Calculations on the neutral v_Pd defect in TaPd (space group P4/mmm, #123) (32-atom cell, Ta-rich) with r²SCAN yield a defect formation enthalpy ΔHf of 2.6 eV.

Calculations on Y2RhPd (space group Fm-3m, #225) with LDA yield a calculated energy band gap of 0.0 eV.

Calculations on Au5Ag (space group Cmmm) with r²SCAN yield a cell volume per atom of 17 Å³ per atom.

Calculations on the (11-20) surface plane of ZnMoF6 (space group R-3, #148) (5.2 Å film) with PBEsol+DMFT yield a largest long-lived d-shell local moment in the paramagnetic state of 1.893 Bohr magnetons and a largest instantaneous d-electron local moment of 2.124 Bohr magnetons.

Calculations on RbLi2YCl6 (space group R-3, #148) with r²SCAN yield a calculated minimum direct energy gap of 5.931 eV.

With PBEsol, we obtain for GaIn4BP6 (space group Cm, #8) a heat of formation of -0.1 eV/atom.

Calculations on a two-dimensional (2D) nanosheet of SnZnSSe (space group R3m, #160) (3 layers) with LDA (remark: doubtful) yield a conduction band minimum below the vacuum level of 4.3 eV.

With WC, we obtain for the As_S defect (next to 4 Mg) in Mg3Cd3S2Se4 (space group P3m1, #156) (1 in 8) a calculated largest gap near EF of 0.868 eV and a calculated occupied-unoccupied gap of 0.000 eV.

With HSE06, we obtain for Y3Pt2Au3 (space group P31m) a density of states within about 0.4 eV of the Fermi energy of 0.466 states/eV per atom.

Calculations on the (100) surface plane of Zn3SSeTe (space group Imm2, #44) (10.1 Å film) with HSEsol yield a conduction band minimum below the vacuum level of 3.5 eV.

With PBEsol, we obtain for the Pt_Ru defect in RuNi3Al4 (space group Cmmm, #65) (1 in 4) a ΔE_sub of -0.5 eV.

Calculations on PdFe5Pt (space group Cm) with PBEsol yield a D_calc of 11.06 g/cm3, a mean nearest-neighbour (NN) spacing of 2.474 Å, a unit cell dimension a of 9.414 Å, a b of 2.854 Å, a cell parameter along the c axis of 6.579 Å and a conventional unit cell angle β of 99.47 deg.

With r²SCAN, we obtain for a neutral Al vacancy (site 1 of 7) in Co3Ni4Al7 (space group Pm) (28-atom cell) a density of states within about 0.4 eV of the Fermi energy of 0.504 states/eV per atom.

Calculations on the neutral Si_Ge defect (site 3 of 5) in Sn2Ge5Si (space group Pmm2, #25) (32-atom cell, from the pure elements) with PBEsol yield a defect formation enthalpy ΔHf of 0.1 eV.

With r²SCAN, we obtain for Ge substituting for Al in Sr3Pt4Al4 (space group I-42m) (1 in 12) a density of states within about 0.4 eV of the Fermi energy of 0.402 states/eV per atom.

With r2SCAN+D3(BJ)-ATM, we obtain for the C_N defect (site 8 of 8) in Hf2Zr5TaN8 (space group P1, #1) (1 in 16) a ΔE_sub of 2.0 eV.

With r²SCAN, we obtain for Tl substituting for Hg in Cu2HgGeSe2Te2 (space group C2) (1 in 4) a ΔE_sub of 0.3 eV.

With r²SCAN, we obtain for the (111) surface plane of Mn2Rh6B (space group Fm-3m, #225) (17.9 Å film) a magnetic moment per atom of 1.0 Bohr magnetons per atom.

Calculations on the (110) surface plane of NbW3Mo2 (space group P4/mmm, #123) (8.9 Å film) with PET-OMat-S (machine-learned potential) yield an E_surf of 2.9 J/m².

With r²SCAN, we obtain for the neutral Bi_i defect in CoCuSnBi (space group P3m1, #156) (36-atom cell) a maximum displacement of a host atom from its unrelaxed position of 2.562 Å.

With PBEsol, we obtain for AuAg6Zn2 (space group C2/m) a cell volume per atom of 16 Å³ per atom.

Calculations on the (110) surface plane of MnCo4 (space group I4/m, #87) (11.6 Å film) with HSE06 yield a magnetic moment per atom of 2.3 Bohr magnetons per atom.

With LDA, we obtain for the neutral v_Zn defect in Cd3ZnSTe3 (space group Amm2, #38) (32-atom cell, from the pure elements) (remark: doubtful: it includes the strain energy of another functional's geometry) a defect formation enthalpy ΔHf of 1.7 eV.

With r²SCAN, we obtain for the (100) surface plane of SrRhSn (space group P4/nmm, #129) (6.7 Å film) a mean nearest-neighbour (NN) spacing of 2.779 Å, a distance between the top and bottom atomic planes of the slab of 5.052 Å and a minimum distance between any two atoms of 2.570 Å.

Calculations on the (110) surface plane of TiTaMn (space group I4mm, #107) (10.7 Å film) with PET-OMat-S (machine-learned potential) yield an E_surf of 2.2 J/m².

Calculations on the Pt_Au defect in BaAu3Ga2 (space group P6/mmm, #191) (1 in 18) with HSEsol yield a density of states within about 0.4 eV of the Fermi energy of 0.370 states/eV per atom.

Calculations on Y3Au4Si4 (space group Immm, #71) with MACE-MPA-0 (machine-learned potential) yield a K0 of 99 GPa.

With vdW-DF-C09, we obtain for the (100) surface of Co2PdSi2 (space group P4/mbm) (9.9 Å film) (remark: doubtful: it includes the strain energy of another functional's geometry) an E_surf of 2.8 J/m².

With MACE-MPA-0 (machine-learned potential), we obtain for the neutral Zn_Cu defect (6-fold site) in Cu5ZnO8 (space group F-43m, #216) (28-atom cell, from the pure elements) a defect formation enthalpy ΔHf of -1.4 eV.

With PBEsol, we obtain for Cs4RuO4 (space group C2/m, #12) (remark: doubtful: the gap is so narrow that the bands may be inverted) a direction-averaged hole mass mh (harmonic mean) of 3.596 m₀.

Calculations on the neutral v_Ga defect (12-fold site) in BaNi4Ga6 (space group P-6m2, #187) (33-atom cell) with r²SCAN yield a density of states within about 0.4 eV of the Fermi energy of 0.458 states/eV per atom.

With r²SCAN, we obtain for the neutral v_Ga defect (5-fold site) in Ca2Ir4Ga3Sn (space group P-4m2, #115) (30-atom cell, from the pure elements) a defect formation enthalpy ΔHf of 3.3 eV.